Formula, Symmetry, System, Theory, Remark, Result, experimental value
BiSb3STe5, Cm, "sheet, 2 layers", DFT (LDA), -, calculated bandgap 0.38 eV, -
ordered Sn0.5Ge0.25Si0.25, "R3m, #160", "(11-20) surface, 4.3 Å film, hydrogen-capped", r2SCAN+D3(BJ), -, calculated bandgap 2.03 eV, -
ordered Ge0.875Si0.125, "Pmn21, #31", "neutral vacant germanium site (VGe) (site 6 of 7), 32-atom cell, Ge-rich", DFT (LDA), doubtful: it includes the strain energy of another functional's geometry, defect formation enthalpy ΔH_f 2.36 eV, -
D0a NbNi3, -, "(100) surface, 6.3 Å film", DFT-PBEsol, -, DOS within ~0.2 eV of E_F 0.491 states/eV per atom, -
hafnium orthosilicate (HfSiO4), "Cmmm, #65", "(010) surface, 6.5 Å film", DFT (LDA), -, ionization potential (IP) 7.65 eV, -
ordered Sn1.5Si1.5N4, "Pm, #6", "neutral xenon interstitial (Xe_{i}), 28-atom cell", HSE06@PBE, -, calculated max. energy gap near E_F 2.579 eV; calculated HOMO-LUMO energy gap ΔE_HL 2.579 eV, -
Mo2Fe, Fmmm, "(001) surface, 12.9 Å film", DFT-PBE, -, electron work function 4.91 eV, -
ZnIn6GeN8, "P3m1, #156", "neutral vacant nitrogen site (VN) (site 4 of 4), 32-atom cell, from the pure elements", DFT-PBE, -, defect formation enthalpy ΔH_f 1.50 eV, -
Al12P9Sb2As, "Cm, #8", "neutral vacant phosphorus site (VP) (site 4 of 6), 24-atom cell", WC, doubtful, net spin magnetization integrated over the cell 0.058 μB; largest local magnetic moment (spin contribution) 0.006 μB, -
ordered ZnS0.875Se0.125, "Pm, #6", -, DFT-PBE, -, cell length a 6.698 angstrom; lattice constant b 3.867 angstrom; cell length c 12.69 angstrom; angle between the a and c axes of the conventional cell 90.00 °, -
alpha-cristobalite-like carbon dioxide, "P41212, #92", "(001) surface, 12.7 Å film", DFT (LDA), doubtful: it includes the strain energy of another functional's geometry, surface energy per unit area -0.13 J/m², -
InAl2N3, "Cmc21, #36", "neutral vacant aluminum site (VAl) (site 1 of 2), 24-atom cell", DFT-PBE, -, calculated max. energy gap near E_F 0.730 eV; calculated HOMO-LUMO energy gap ΔE_HL 0.000 eV, -
strontium aluminum niobate (Sr2AlNbO6), "P4/mmm, #123", -, DFT-r2SCAN, -, V/N 12.0 A^3/atom, -
PbB2GeO6, "R-3, #148", "silicon dopant on a boron site (SiB), 1 in 8", AM05, -, calculated max. energy gap near E_F 2.202 eV; calculated HOMO-LUMO energy gap ΔE_HL 0.000 eV, -
TaSiC2, P3m1, "B substituting for Si, 11.1% B", DFT-PBEsol, -, cell length a 3.187 angstrom; cell length c 5.448 angstrom; mean distance between the dopant and its 4 nearest neighbours 1.767 angstrom; relative change in mean atomic volume -1.734 %, -
hcp nickel, "P63/mmc, #194", "(0001) surface, 10.2 Å film", DFT-PBE, -, mean nearest-neighbor separation 2.471 angstrom; film thickness (nucleus to nucleus) 8.115 angstrom; minimum atomic pair distance r_min 2.468 angstrom, -
ordered InAs0.8Sb0.2, "I-4m2, #119", "(100) surface, 4.4 Å film", DFT-PBEsol, -, electron affinity 3.74 eV, -
Sn3Ag4In5, "Cm, #8", -, DFT-PBEsol, -, DOS within ~0.4 eV of E_F 0.380 states/eV per atom, -
aluminium niobate (AlNbO4), "Pbcn, #60", "(010) surface, 5.6 Å film", DFT-r2SCAN, -, ionization potential (IP) 7.76 eV, -
RuIrCo3, I4mm, -, DFT-PBEsol, -, DOS within ~0.2 eV of E_F 1.264 states/eV per atom; spin polarisation in the vicinity of the Fermi level -23.52 %; largest local magnetic moment (spin contribution) 1.672 μB, -
α-magnesium dihydride, "P42/mnm, #136", "(001) surface, 13.5 Å film", DFT-PBEsol, -, ionization potential (IP) 5.29 eV, -
NaMgAs, "P4/nmm, #129", "selenium dopant on an arsenic site (SeAs), 1 in 8", DFT-PBE, -, cell length a 4.436 angstrom; cell length c 7.242 angstrom; mean distance between the dopant and its 9 nearest neighbours 3.091 angstrom; relative change in mean atomic volume 1.489 %, -
Rb2ZnNiCl6, P-3, -, DFT-PBEsol, -, largest local magnetic moment (spin contribution) 1.417 μB, -
ordered InSe0.5S0.5, "R3m, #160", "2D sheet, 1 layer", DFT (LDA), -, calculated smallest direct gap 1.768 eV, -
alpha-Si3N4, P31c, "neutral N vacancy (site 4 of 4), 28-atom cell, N-rich", PET-OMat-S (machine-learned potential), -, defect formation enthalpy ΔH_f 4.87 eV, -
monoclinic NaOH, P21/m, -, SCAN, doubtful: it includes the strain energy of another functional's geometry, heat of formation -1.47 eV per atom, "NaOH (α, Cmcm): formation enthalpy -426.6 kJ/mol (298 K)"
TiCrP, "P-62m, #189", "(10-10) surface, 16.5 Å film", DFT-PBEsol, doubtful, electron work function 4.11 eV, -
HfZr2S6, C2/m, "sheet, 2 layers", optB86b-vdW, -, ionization potential (IP) 6.48 eV, -
InBPAs, P3m1, "(11-20) surface, 7.4 Å film", DFT-PBEsol, -, surface energy per unit area 0.32 J/m², -
Sb2O3, Pccn, "(001) surface, 5.4 Å film", DFT-PBEsol, -, surface energy per unit area 0.69 J/m², -
tungsten hemiboride (W2B), "I4/mcm, #140", under -2% of biaxial strain in the (001) plane, DFT-r2SCAN, -, DOS within ~0.4 eV of E_F 0.500 states/eV per atom, -
ordered Si0.5Ge0.5, "Imm2, #44", "(010) surface, 12.9 Å film, hydrogen-capped", RPBE, -, calculated bandgap 0.56 eV, "Si0.5Ge0.5 (alloy, amorphous): optical gap 1.43 eV (film, hydrogenated a-Si,Ge:H, about 50 at.% Ge, magnetron sputtered, Tauc plot)"